First-principles data

With rev-vdW-DF2, we obtain for the band of the antisymmetric deformation of CH3 bonded to Si (6 modes per cell) at the reacting site before the step O-SiMe3* + Si2Cl6 → O-Si(SiCl3)Cl2* + SiMe3Cl (earlier: SiMe3(NMe2) binds at O-H and loses NMe2 as HNMe2; SiCl3 = trichlorosilyl) on low-cristobalite SiO2(101) (single-silanol coverage: 4.9 nm⁻²) (cell area 1.6 nm²) (remark: not checked against measurements) an infrared intensity I⊥ (per cell, field perpendicular to the surface plane) of 9.2 km/mol.

With RPBE on r²SCAN geometries, we obtain for an extra Ag atom in amorphous Pd80Si20 (relaxed from the largest voids, mean over sites) (remark: the same calculation in r2SCAN missed its lab check; a learned potential made the glass; single hops understate the barrier to diffusion) a lowest hopping barrier (single jump) of 0.82 eV.

With rev-vdW-DF2, we obtain for the Rh(CH2CHCH2)(CO)2* → Rh(CH2CHCH)(CO)2* + H* elementary reaction on Si-terminated MnP-type RhSi ((011) facet, axes b < a < c) with an Cl precoverage of 7.6 per nm² (surface cell area 1.58 nm²) (remark: the layer rearranges into a higher form than its reference, and a lower one may exist; the barrier may be too low, as DFT didn't follow the whole path) a C-H bond length in the transition state (breaking bond) of 1.57 Å, a ν_imag of the transition state (magnitude, slab frozen) of 761 1/cm, a q_Bader(ads) at the TS of -0.66 e and a ZPE(TS) − ZPE(reactant state) of -0.21 eV.

Calculations on the band of the C-H stretch of CH bonded to two C and Co (the higher in wavenumber of 2 such; 3 modes per cell) at the reacting site after the step CoCp(CO)2 → Co(C5H5)(CO)* + CO* on uncovered (110) face of molybdenum (cell area 1.1 nm²) with DFT-PBEsol (remark: the product may have lower forms) yield a ⟨d⟩ of the stretching bonds of 1.091 Å.

With DFT-PBEsol, we obtain for diffusion of the interstitial Al along the Σ5 (310)[001] symmetric tilt grain boundary in rock-salt TiN (remark: not checked against measurements) a migration activation energy Ea,m parallel to [001] of 3.53 eV, a migration activation energy Ea,m parallel to [1-30] of 3.68 eV, a minimum migration barrier over directions, relative to the bulk value of 1.64 eV and a migration barrier in the easiest direction minus the bulk's, plus the segregation energy of -5.06 eV.

With DFT-r2SCAN, we obtain for an O atom (bonded to 2 In, 1 Ga and 1 Zn at 1.96 to 2.41 Å) in amorphous In-Ga-Zn oxide (In:Ga:Zn = 4:1:1) (defect-free, quenched sample 5) (remark: such values missed their lab check; a learned potential made the glass) a C_Q (e²qQ/h) of ¹⁷O of 2.94 MHz and an EFG tensor asymmetry of 0.67.

With PBE0-D3(BJ), we obtain for the gas-phase reaction [RhCl(CO)2]2 → 2 RhCl(CO)2 (remark: not checked against measurements) a ΔH_diss(298 K) of 243.5 kJ/mol and a ΔS of reaction at T = 298 K and p = 1 bar of 203 J/(mol K).

With LAK on r²SCAN+rVV10 geometries, we obtain for 2H-WSe2 (P63/mmc) with Cl on 1.56% of the Se sites (5.0×10²⁰ cm⁻³) (bulk layered crystal, periodic array of neutral dopants, at the undoped r2SCAN+rVV10 lattice, no spin-orbit coupling) (remark: the same calculation in HSE06 missed its lab check) a theoretical shift in bandgap energy from the undoped to the doped crystal (host-like band edges) of -0.034 eV.

Calculations on hexagonal BN (space group P63/mmc) (layered hexagonal structure, uniaxial tension along [10-10], other stresses relaxed) with r²SCAN+rVV10 yield a shortest B–N bond length at peak stress among bonds present in the unstrained crystal of 1.46 Å and a maximum B–N bond length at peak stress (bonds as defined in the unstrained crystal) of 1.76 Å.

Calculations on CH2CCHNCH2 adsorbed on Al/Cu-terminated θ-CuAl2(101) with RPBE//rev-vdW-DF2 (remark: the same calculation in rev-vdW-DF2 missed its lab check) yield an adsorption energy E_ads (negative = bound) of -1.44 eV and an energy of formation from CH4(g), NH3(g) and H2(g) of 6.45 eV.

With r²SCAN+rVV10, we obtain for initially bare rutile GeO2(110), after adsorbing 2.8 HCl per nm² (1.07 nm² cell) (remark: sensitive to the slab's thickness) an initial-state mean Bader charge of the surface oxygen atoms that go on to bond 1 added H of -1.23 e, a post-modification mean Bader charge of surface O bound to 1 added H of -1.25 e, an average initial length of the O–Ge back bonds left unbroken by the modification, for surface O atoms that bond to 1 added H of 1.787 Å and a final mean length of surviving O–Ge back bonds at surface O coordinated by 1 added H of 1.916 Å.

Calculations on chlorine in an interstitial position (Cl_i) in rhombohedral LiNbO3 (space group R3c) with DD-RSH-CAM (remark: a lower state may be missing; the guest may have taken a host atom's site; an unsure finite-size correction; this method missed its lab check) yield a charge-state transition level (+5/+3) referenced to the VBM of 2.31 eV and a charge-state transition level (+5/+3) under the CBM of 3.89 eV.

Calculations on the reaction MoHCp2* → MoH(Cp)* + (Cp)* on Mo/Si-terminated tetragonal MoSi2(110) with r²SCAN+rVV10//rev-vdW-DF2 (remark: the same calculation in rev-vdW-DF2 missed its lab check) yield a forward barrier Ea,fwd, referenced to the adsorbed reactant of 0.50 eV.

With transition-state theory with Eckart tunneling on ωB97M-V//ωB97X-D3(BJ), we obtain for the protonolysis reaction IrCl3(g) + H2O2(g) → Ir(OOH)Cl2(g) + HCl(g) (remark: this method missed its lab check on rates; overstated, as the saddle lies below the reactants; strong spin-orbit coupling is left out) a log10 of the bimolecular rate constant in cm³/(molecule·s) at 100 °C (high-pressure limit) of -11.5, a log10 of the bimolecular rate constant in cm³/(molecule·s) at 200 °C (high-pressure limit) of -11.9, a log10 of the bimolecular rate constant in cm³/(molecule·s) at 300 °C (high-pressure limit) of -12.2 and a log10 of the bimolecular rate constant in cm³/(molecule·s) at 400 °C (high-pressure limit) of -12.5.

Calculations on the etch step (*Si)SiBr3 + Br(g) → *Si• + SiBr4(g) (Br• breaking the last Si-Si back bond; once the site has reacted with 2 HBr) on (2×1)-reconstructed Si(100) carrying one H on every dimer atom (1.18 nm² surface cell) with rev-vdW-DF2//r²SCAN+rVV10 (remark: r2SCAN+rVV10 missed its lab check on barriers; a barrierless path may exist; semilocal DFT tends to lower or remove radicals' barriers; the path was followed in a higher electronic state) yield a ΔE‡ relative to the adsorbed state of 0.55 eV and a reverse activation energy from the adsorbed products of 1.94 eV.

With B3LYP-D4/C-PCM with no outer waters, we obtain for the [WO2(C2H4NO2)(OH)2]⁻ anion in water (distorted octahedral, singlet, ligand bound by 1 O on N and 1 carbonyl O, protonated at amide N; ligand, in any protonation state: acetohydroxamate) an O–H bond length for the most positively charged H of 0.969 Å, a zero point energy EZP of 263.0 kJ/mol and a number of atoms coordinated to W of 6.

Calculations on the reaction cyclo[C(C)CHCHCHCH]* → CHCHCHCHCC* on Rh(100) with optB88-vdW//rev-vdW-DF2 (remark: not checked against measurements) yield a reaction energy E_rxn, non-interacting separate adsorbates of 0.10 eV.

Calculations on a-InGaZnO (In:Ga:Zn = 2:3:1) with one O atom replaced by Cl (average over sites) with HSE06 (relaxed in HSE06) + transition-state theory with r²SCAN prefactors (remark: a learned potential made the glass; not checked against measurements; a lower hop is often missed; one hop doesn't show how mobile it is) yield a log10 of the Cl hopping rate in s⁻¹ over the lowest barrier, charge state +1, at 100 °C of -3.7, a log10 of the Cl hopping rate in s⁻¹ over the lowest barrier, charge state +1, at 250 °C of 1.2 and a log10 of the Cl hopping rate in s⁻¹ over the lowest barrier, charge state +1, at 400 °C of 3.9.

Calculations on an H atom (neighbours Zn at 1.60 Å (which has 3 O), In at 1.82 Å (5 O); nearest O at 2.37 and 2.43 Å) at interstitial H (charge -1; as H on metal; nearest metals Zn at 1.6 Å, In at 1.8 Å, Zn at 2.4 Å, Zn at 2.9 Å and Zn at 3.1 Å) in a-InZnO (In:Zn = 1:2) with HSE06 on r²SCAN geometries (remark: such values missed their lab check, which had only other elements; a learned potential made the glass; usually not the lowest form at this charge) yield a ²H quadrupole coupling C_Q (eQV_zz/h) of 0.102 MHz and an EFG tensor asymmetry of 0.11.

Calculations on an O atom (bonded to 1 In and 3 Zn; 2.91 Å from the defect) at an O vacancy holding two H (charge 0; as two H on metals; the missing O was bonded to 4 In; nearest metals In at 2.2 Å, In at 2.3 Å, In at 2.4 Å, In at 2.8 Å and Zn at 3.0 Å) in amorphous 2:1:3 indium-gallium-zinc oxide with LAK on r²SCAN geometries (remark: such values missed their lab check; a learned potential made the glass) yield a C_Q (e²qQ/h) of ¹⁷O of -1.93 MHz.

With transition-state theory on PBEsol with r²SCAN+rVV10's prefactor, we obtain for a single Os adatom on monolayer WSe2 (remark: the same calculation in r2SCAN+rVV10 missed its lab check on barriers; the adatom is metastable, as it's lower once it enters or rearranges the surface; assumes that the spin changes freely along the path) a rate constant k_hop(25 °C) per path, easiest direction of 7.3e-15 s⁻¹, a rate constant k_hop(100 °C) per path, easiest direction of 2.5e-09 s⁻¹, a rate constant k_hop(250 °C) per path, easiest direction of 0.0049 s⁻¹ and a rate constant k_hop(400 °C) per path, easiest direction of 15 s⁻¹.

With DFT-HSE06, we obtain for a lithium–germanium defect pair (Li_Ga–Ge_Ga) in hexagonal GaN (charge +1, spin 1, about C1 symmetry, nucleus: Ga with 4 N at 1.92 to 1.96 Å, 1.94 Å from the atom with the most spin) a ⁶⁹Ga quadrupolar coupling constant CQ of -13.2 MHz, an asymmetry parameter of the electric-field-gradient (EFG) tensor of 0.69, an integrated spin magnetization in the atom's Voronoi volume of -0.006 electrons, a net s-electron spin within the atom's projector augmented-wave sphere of -0.006 electrons, a net p-electron spin within the atom's projector augmented-wave sphere of -0.010 electrons and an integrated d spin density inside the atomic PAW sphere of 0.009 electrons.

With optB88-vdW//rev-vdW-DF2, we obtain for CH2CCHCO adsorbed on Al/Ru-terminated RuAl(110) (remark: the same calculation in rev-vdW-DF2 missed its lab check) an energy of formation from CH4(g), H2O(g) and H2(g) of 4.31 eV.

Calculations on an O atom (neighbours Ga at 1.85 Å (which has 4 O), Zn at 1.97 Å (4 O), Zn at 2.01 Å (4 O), Zn at 2.03 Å (3 O); 3.35 Å from the defect) at an O vacancy (charge 0; the missing O was bonded to 4 Zn; nearest metals Zn at 1.5 Å, Zn at 1.7 Å, Zn at 2.4 Å, Zn at 2.9 Å and Zn at 3.0 Å) in a-GaZnO (Ga:Zn = 1:5) (1 eV line broadening, absolute energy scale set by the measured peak of ZnO) with r²SCAN with half a core hole (remark: not checked against measurements; a learned potential made the glass; includes a lasting rearrangement of the glass) yield a σ_peak of the O K-edge absorption (single peak) of 1.55 Mb.